First-principles data

A C atom (in C2H6NSi; bonded to 3 H and N; one of 2 alike) of reacted SiH3(NMe2) (split into C2H7NSi (on Ru) and 2 × H (on Ru)) on Ru(0001), with a quarter layer of O in hcp hollows (2×2) (coverage 0.99 per nm²) was studied in r2SCAN on r2SCAN+rVV10 geometries (remark: other products may be lower), where its ground-state partial charge on C from Bader analysis equals 0.34 e.
Within rev-vdW-DF2, CH3CH* + O* → CH3C* + OH* on Ir(211) (remark: not checked against measurements) is found to have a surface reaction energy ΔE, each adsorbate in its own cell of -0.28 eV.
Cl/Ge(100)-(2×1) (1 ML, one Cl per dimer atom) was studied in r2SCAN on r2SCAN+rVV10 geometries, where its out-of-plane electronic dielectric constant at the center of a thin slab equals 14.2.
Within r²SCAN, Al at the Σ17 (410)[001] symmetric tilt grain boundary in fcc Cu (one solute atom per 0.79 nm²) (remark: not checked against measurements) is found to have a solute segregation energy at the as-cleaved fracture surface, no redistribution to more stable sites, relative to a substitutional site in bulk Cu (negative means attraction to the surface) of -0.07 eV.
Within r2SCAN+rVV10//rev-vdW-DF2, the reaction Al(CH3CH(CH2)CH3)(Me-amd)* → Al(CH3CH(CH2)CH3)* + Me-amd* on Al/Rh-terminated RhAl(110) (Me-amd: N,N'-dimethylacetamidinate) (remark: this method puts whole depositions too far uphill) is found to have a surface reaction energy ΔE, each adsorbate in its own cell of 0.23 eV.
Within HSE06 on r2SCAN geometries, a Ga atom (bonded to 4 O at 1.83 to 1.89 Å) in amorphous oxide with a metal composition of In:Ga:Zn = 1:1:2 (non-defective cell, melt-quench realization 2) (remark: such values missed their lab check; a learned potential made the glass) is found to have a nuclear quadrupole coupling constant C_Q of ⁷¹Ga of 10.5 MHz.
interstitial N at the coincidence interface of C54 TiSi2(001) with two sheets of graphene (one solute atom per 0.59 nm², matched at 1:4 surface cells, rotated by 0.1°, graphene strained by -2.8% and -3.4%, with a the shortest axis and c the longest) was studied in rev-vdW-DF2 (remark: not checked against measurements; an idealized interface, with no sites tried inside the graphene), where its segregation energy at the most stable site, relative to an interstitial site in bulk TiSi2 (negative = favourable) equals -1.71 eV.
Within HSE06 ΔSCF on r2SCAN geometries, a B interstitial defect (B_i) in low quartz (silicon(IV) oxide) (charge +3, atom: B with 4 O at 1.50 to 1.51 Å, part of the defect) (remark: such values missed their lab check, which had only other elements) is found to have a B 1s core-level shift with respect to B_Si in the -1 charge state of 7.21 eV.
Within transition-state theory on rev-vdW-DF2//r2SCAN+rVV10, the reaction Ru(tmm)(CO)3 → Ru(tmm)(CO)2* + CO (Ru(tmm)(CO)3 = tricarbonyl(trimethylenemethane)ruthenium) at a full inhibitor layer of methanesulfonic acid (bound by MeSO3H + NH2* → CH3SO3* + NH3; 3.4 per nm²), less one molecule per cell, on amorphous Si3N4 with 4.3 NH2 and 4.3 NH per nm² (1.16 nm² cell, gas at 10 Pa) (remark: not checked against measurements; an unconfirmed saddle; its edge-sharing tetrahedra may be unusually reactive; one patch of a glass that a learned potential made; the slab has a lower form; with estimated vibrations) is found to have a log10 of the site-normalized net reaction rate in s⁻¹ at 150 °C, with competing channels neglected of -18.0, a log10 of the site-normalized net reaction rate in s⁻¹ at 250 °C, with competing channels neglected of -14.6 and a log10 of the site-normalized net reaction rate in s⁻¹ at 350 °C, with competing channels neglected of -12.2.
An O atom (neighbours Ga at 1.87 Å (which has 4 O), Zn at 1.96 Å (4 O), Zn at 2.14 Å (4 O), Ga at 2.24 Å (5 O)) in amorphous form of InGaZnO4 (quenched, defect-free, sample ID 6, 1 eV broadening applied, energy calibrant: measured ZnO peak) was studied in r2SCAN with half a core hole (remark: such values missed their lab check; a learned potential made the glass), where its photon energy at which the O K-edge absorption cross section first reaches 0.25 Mb equals 532.50 eV, its spectral centroid Ec of the oxygen K-edge absorption in the range 528 to 548 eV equals 538.60 eV, its position of the 1st of 3 absorption peaks at the O K edge equals 534.9 eV, its position of the 2nd of 3 oxygen K-edge absorption peaks equals 539.2 eV and its energy position of peak 3 of 3 in the O K-edge absorption spectrum equals 544.0 eV.
Within harmonic transition-state theory on optB88-vdW//rev-vdW-DF2, SiClOH(a) → OH(a) + SiCl(a) at the Si-terminated WSi2(112) surface, tetragonal polymorph (remark: the same calculation in rev-vdW-DF2 missed its lab check on barriers) is found to have a log10(k1/s⁻¹), forward step, T = 200 °C of 8.0, a log10(k1/s⁻¹), forward step, T = 300 °C of 8.7 and a log10(k1/s⁻¹), forward step, T = 400 °C of 9.3.
Within unimolecular rate theory on ωB97M(2)//PBE0-D3(BJ), gaseous CH3CH(CH3)NH2 (10 Pa in 100 Pa of N2) (remark: the same calculation in ωB97M-V missed its lab check on main-group rates) is found to have a log k upper limit (base 10, k in s⁻¹) for total one-step unimolecular decomposition at 100 °C of -27.2, a log k upper limit (base 10, k in s⁻¹) for total one-step unimolecular decomposition at 200 °C of -18.5, a log k upper limit (base 10, k in s⁻¹) for total one-step unimolecular decomposition at 300 °C of -12.4, a log k upper limit (base 10, k in s⁻¹) for total one-step unimolecular decomposition at 400 °C of -7.7 and a lower bound on the temperature at which the total one-step unimolecular decomposition rate reaches 0.01 s⁻¹ of 580 °C.
a vacant O site near the interface of SiO2 on both polar faces of GaN (4.8 Å deep in a-SiO2 on N-face GaN (000-1), interface 2, 2 Si neighbours) was studied in r²SCAN (remark: one site in one model; a nearby site is lower; a lower state of another sort isn't counted; the same calculation in HSE06 missed its lab check), where its disproportionation energy U_eff for 2 D^q → D^(q+1) + D^(q−1), q = +1 equals -0.41 eV.
gaseous Te(vinyl)Cl (name: chloro(vinyl)tellurium) was studied in ωB97M-V without VV10//ωB97X-D3(BJ) (remark: not checked against measurements), where its mean static electronic polarizability volume α′ equals 11.9 Å³.
A Cl atom (bonded to Al; accepting an H bond from N) of intact adsorbed AlMe2Cl on Si(100)-(2×1), with one NH2 and one H on each dimer, and every NH2 on the same side of the row (coverage 0.85 per nm²) was studied in r2SCAN+rVV10, where its Cl–Al bond length equals 2.19 angstrom, its d(H···A) of the H-bond accepted from N equals 2.43 angstrom and its z coordinate relative to the highest non-hydrogen atom of the slab without adsorbate equals 1.2 angstrom.
Within r2SCAN-D4/SMD//B3LYP-D4, the aqueous cleavage of the Si-O bond of Si(OSiH3)2(CH3)-OSiH3 (a cluster model of a low-k organosilicate) by water (3 further explicit waters, in pure water, associative path) (remark: this method missed its lab check; the change with temperature is unreliable) is found to have a decadic logarithm of the Eyring–Polanyi rate per bond in s⁻¹ at 80 °C in neat water of -3.4 and a decadic logarithm of the Eyring–Polanyi rate per bond in s⁻¹ at 160 °C in neat water of -2.3.
polar orthorhombic HfO2 (space group 29) with cation-site In at 6.25% and compensating O vacancies on 1.56% of the O sublattice (σ = 0, single SQS configuration, Hf30In2O63) was studied in r2SCAN+rVV10 (remark: not checked against measurements), where its average high-frequency dielectric constant ε∞ equals 4.69.
Within optB88-vdW//rev-vdW-DF2, conversion of the ring species cyclo[C(CHCH2)CHCHCHCHCH]* to cyclo[C(CHCH)CHCHCHCHCH]* with release of H* onto Mo(110) (remark: not checked against measurements) is found to have a surface reaction energy ΔE, each adsorbate in its own cell of -0.23 eV.
Within RPBE//rev-vdW-DF2, the reaction Al(Me-amd)I2* → Al(Me-amd)I* + I* on Al-terminated θ-CuAl2(001) (Me-amd: N,N'-dimethylacetamidinate) (remark: this method puts whole depositions too far uphill) is found to have a surface reaction energy ΔE, each adsorbate in its own cell of -0.43 eV.
Within ωB97M-V//ωB97X-D3(BJ), the gas-phase dissociative electron attachment e⁻ + CF3COMe → CH3C(O)CF2⁻ + F (parent molecule: 1,1,1-trifluoroacetone) (remark: not checked against measurements) is found to have a thermochemical threshold at 0 K of 3.39 eV.
the gas-phase dissociation Cu(acac)(PF3)⁺ → Cu(acac) + PF3⁺ (acac: acetylacetonato) was studied in ωB97M-V//ωB97X-D3(BJ) (remark: not checked against measurements), where its ΔE_diss(0 K) equals 4.84 eV.
F⁻ formation via the gas-phase ion-pair process GeF + e → F⁻ + Ge⁺ + e was studied in PBE0-D3(BJ)//ωB97X-D3(BJ) (remark: not checked against measurements), where its thermochemical threshold at 0 K equals 9.78 eV.
Within HSE06, Lu3NiGa5 (space group P-62m, hexagonal) (at the r2SCAN equilibrium geometry) is found to have an areal ballistic conductance for transport normal to the (0001) plane of 0.262 ×10¹⁵ S/m², an areal ballistic conductance for transport normal to the (10-10) plane of 0.245 ×10¹⁵ S/m², an areal ballistic conductance for transport normal to the (11-20) plane of 0.240 ×10¹⁵ S/m² and an areal ballistic conductance for transport normal to the (10-11) plane of 0.273 ×10¹⁵ S/m².
Within ωB97X-D3(BJ), gaseous PFCl2⁻ (doublet, anion of: dichlorofluorophosphine) is found to have a harmonic vibrational frequency of mode 1 of 6 (ascending order) of 57 cm-1, a harmonic vibrational frequency of mode 2 of 6 (ascending order) of 157 cm-1, a harmonic vibrational frequency of mode 3 of 6 (ascending order) of 202 cm-1, a harmonic vibrational frequency of mode 4 of 6 (ascending order) of 239 cm-1, a harmonic vibrational frequency of mode 5 of 6 (ascending order) of 325 cm-1 and a harmonic vibrational frequency of mode 6 of 6 (ascending order) of 812 cm-1.
A Ga atom occupying an Al lattice site (GaAl) in B3 aluminum monophosphide was studied in DD-RSH-CAM, where its only thermodynamically stable charge state equals 0.00 e.
Within r2SCAN+rVV10, wurtzite Al0.67Sc0.33N with B on 8.33% of the cation sites ((0001) film at 0% biaxial strain, one quasi-random Al28Sc16B4N48 cell) is found to have a (Z*11 + Z*22)/2 of Al, mean, with axis 3 along c of 2.64 e, an average cc component of the Born effective charge tensor of Al of 2.76 e, a (Z*11 + Z*22)/2 of Sc, mean, with axis 3 along c of 3.11 e, an average cc component of the Born effective charge tensor of Sc of 3.37 e, a (Z*11 + Z*22)/2 of B, mean, with axis 3 along c of 2.38 e and an average cc component of the Born effective charge tensor of B of 2.46 e.
Within harmonic transition-state theory on r2SCAN+rVV10//rev-vdW-DF2, the reaction Mo((CH3)3CN)2(N(CH3)2)2* → Mo((CH3)3CN)2(CH3NCH2)(N(CH3)2)* + H* on Mo/N-terminated β-Mo2N(001) (remark: the same calculation in rev-vdW-DF2 missed its lab check on barriers; the program warned about an electronic state) is found to have a log10(k1/s⁻¹), forward step, T = 200 °C of 5.0, a log10(k1/s⁻¹), forward step, T = 300 °C of 6.4, a log10(k1/s⁻¹), forward step, T = 400 °C of 7.3, a common logarithm of the rate constant of the back reaction in s⁻¹ per site, at 300 °C and unit coverages of 4.3 and a log10 of the reactive sticking probability at 300 °C of 0.0.
Within r²SCAN, a vacancy–H defect pair (v_B–H_i) in h-boron nitride (space group P6_3/mmc, hexagonal) (at the measured lattice, charge -2, C1 symmetry, atom: the defect's H, with 1 N as neighbours) (remark: the structure may be metastable in r2SCAN) is found to have an on-site IFC along the stiffest principal axis (rest of the lattice fixed) of 25.5 eV/Å², a self-force constant along the middle principal axis with the rest of the lattice frozen of 5.93 eV/Å², a lowest eigenvalue of the single-atom Hessian (all other atoms frozen) of 4.07 eV/Å² and a ΔZPE (H − D, harmonic approximation) of 87 meV.
the reaction Ti(CH3)Cp2* → TiCp2* + CH3* on Si-terminated C54-TiSi2(111) was studied in harmonic transition-state theory on rev-vdW-DF2 (remark: this method missed its lab check on barriers; no saddle, as the path falls straight to the products), where its log10(k1/s⁻¹), forward step, T = 200 °C equals 8.2, its log10(k1/s⁻¹), forward step, T = 300 °C equals 8.8, its log10(k1/s⁻¹), forward step, T = 400 °C equals 9.3 and its common logarithm of the rate constant of the back reaction in s⁻¹ per site, at 300 °C and unit coverages equals 6.8.
the Br-loss channel forming CrBr2⁻ in DEA to gaseous CrBr3 was studied in PBE0-D3(BJ)//ωB97X-D3(BJ) (remark: not checked against measurements), where its thermochemical threshold at 0 K equals -0.45 eV.
Within r2SCAN+rVV10, tetragonal (P42/nmc) ZrO2 with Sc on 9.38% of the cation sites and V on 9.38% of the cation sites (stress-free, one quasi-random Zr26Sc3V3O64 cell) (remark: not checked against measurements) is found to have a calculated electronic band gap (counting any defect levels) of 2.55 eV.
Within PBEsol ΔSCF on r2SCAN+rVV10 geometries, an F atom (in F6Mo; bonded to Mo; one of 2 alike) of reacted MoF6 (turned into F6MoO (with O from the slab, on Al)) on amorphous Al2O3 with a surface fluorine density of 7.2 nm⁻² (coverage 0.90 × 10¹⁴ cm⁻²) (remark: not checked against measurements; one small patch, and a learned potential made the glass; the surface is metastable, as it has a lower form; other products may be lower; less sure, as electrons probably drifted into a level that the hole pulls down) is found to have a F 1s XPS chemical shift referenced to the F atom bonded to Mo in the free MoF6 molecule of -1.07 eV.